Within TM, a (110)-oriented surface of Hf₃Au₅ [P4/mmm] (film thickness 12.4 Å) (remark: doubtful: it includes the strain energy of another functional's geometry) is found to have a surface energy of 1.69 J m⁻². The (110) surface of Zr8C3N2 [C2/m] (5.6 Å film) was studied in HISS (remark: doubtful: it includes the strain energy of another functional's geometry), where its surface energy equals 2.28 J m⁻². Within hybrid DFT (HSE06), a (101̄1)-oriented surface of HfV₆Sn₆ [P6/mmm] (film thickness 12.4 Å) (remark: doubtful: it includes the strain energy of another functional's geometry) is found to have a surface energy of 1.61 J m⁻². Within DFT (r2SCAN), a (112̄0)-oriented surface of BaYPt₂P₂ [P3̄m1] (film thickness 8.2 Å) is found to have a surface energy of 1.15 J m⁻². Within DFT (r2SCAN), a (001)-oriented surface of VAlO₃ [P2₁/m] (film thickness 14.0 Å) (remark: not the ground state) is found to have a surface energy of 0.67 J m⁻². The (10-11) surface of α-quartz GeO2 [P3121] (13.8 Å film) was studied in r2SCAN+D3(BJ), where its surface energy equals 1.64 J m⁻². Within DFT (r2SCAN), a (010)-oriented surface of ordered PbSe₀.₆Te₀.₄ [Immm] (film thickness 12.5 Å) is found to have a surface energy of 0.16 J m⁻². A (100)-oriented surface of BaMgAuGa₂ [Imm2] (film thickness 6.7 Å) was studied in DFT (PBEsol), where its surface energy equals 0.88 J m⁻². Within SevenNet-l3i5 (machine-learned potential), a (010)-oriented surface of La₆PAs₅ [C2/m] (film thickness 6.5 Å) is found to have a surface energy of 1.07 J m⁻². Within PET-OMAD-S (machine-learned potential), the (100) surface of Ru5Pt4 [I4/mmm] (8.1 Å film) is found to have a surface energy of 2.82 J m⁻². Within PET-OMat-S (machine-learned potential), a (101̄0)-oriented surface of Sr₆AlSb₂ [P6̄2m] (film thickness 7.5 Å) is found to have a surface energy of 0.36 J m⁻². A (112̄0)-oriented surface of YAgAl [P6̄m2] (film thickness 11.4 Å) was studied in MACE-MPA-0 (machine-learned potential) (remark: doubtful: the cells may differ in a second way, such as a distortion that only some of them made, so their differences needn't come from the stated change), where its surface energy equals 1.04 J m⁻². Within EAM (force field), a (001)-oriented surface of Ag₃Al [C2/c] (film thickness 11.7 Å) is found to have a surface energy of 0.94 J m⁻². A (112̄0)-oriented surface of PdAuNiSn₂ [P3m1] (film thickness 6.5 Å) was studied in DFT (r2SCAN), where its surface energy equals 0.90 J m⁻². Within DFT (PBEsol), a (100)-oriented surface of SmAu₂Si₂ [I4/mmm] (film thickness 4.3 Å) is found to have a surface energy of 1.20 J m⁻². Within hybrid DFT (HSE06), a (110)-oriented surface of ordered PbS₀.₅Se₀.₅ [I4₁/amd] (film thickness 8.5 Å) (remark: doubtful: it includes the strain energy of another functional's geometry) is found to have a surface energy of 0.23 J m⁻². A (112̄0)-oriented surface of SrNiCuSi [P6̄m2] (film thickness 4.0 Å) was studied in PET-OMat-S (machine-learned potential), where its surface energy equals 1.00 J m⁻². A (112̄0)-oriented surface of ordered Cd₀.₄Zn₀.₆S₀.₆Se₀.₄ [R3m] (film thickness 8.0 Å) was studied in DFT (r2SCAN), where its surface energy equals 0.37 J m⁻². A (112̄0)-oriented surface of Ti₄AlC₂S [P6̄m2] (film thickness 4.7 Å) was studied in hybrid DFT (HSE06) (remark: doubtful: it includes the strain energy of another functional's geometry), where its surface energy equals 2.53 J m⁻². Within HSEsol, a (100)-oriented surface of Fe₂Co₂Ni [I4mm] (film thickness 3.7 Å) (remark: doubtful: it includes the strain energy of another functional's geometry) is found to have a surface energy of 2.38 J m⁻². Within DFT (r2SCAN), a (110)-oriented surface of Ti₄MnCo₅ [P4/mmm] (film thickness 4.2 Å) (remark: doubtful) is found to have a surface energy of 2.33 J m⁻². Within DFT (PBEsol), a (112̄0)-oriented surface of Ir₂Cu₃Al₃ [P3m1] (film thickness 4.2 Å) is found to have a surface energy of 1.74 J m⁻². Within BEEF-vdW, the (11-20) surface of CoPt2Ni2Si4 [P3m1] (7.8 Å film) (remark: doubtful: it includes the strain energy of another functional's geometry) is found to have a surface energy of 1.42 J m⁻². A (110)-oriented surface of Ti₂FeIr [Fm3̄m] (film thickness 8.5 Å) was studied in DFT-LDA (remark: doubtful: it includes the strain energy of another functional's geometry), where its surface energy equals 2.38 J m⁻².